Ag8In7TcTe8Se8 (C2)
functional: HSEsol
mean atomic volume: 29 Å³ per atom

ordered BaHf0.25Ti0.75O3 (I4mm)
functional: r2SCAN
mean atomic volume: 13 Å³ per atom

Cs2Sn3I8 (C2/m)
functional: HSE06
mean atomic volume: 51 Å³ per atom

Sr8Y3Cu8RhNb4O32 (P1)
functional: r²SCAN+U
mean atomic volume: 12 Å³ per atom

ZnTi4N3 (P6_3/mmc)
functional: r2SCAN
mean atomic volume: 11 Å³ per atom

La2Ga6Al (P-3m1)
functional: r2SCAN
mean atomic volume: 21 Å³ per atom

Ti3ZnO (Cmcm)
functional: r2SCAN
mean atomic volume: 13 Å³ per atom

Zr2As3Se (P4mm)
functional: r2SCAN
mean atomic volume: 20 Å³ per atom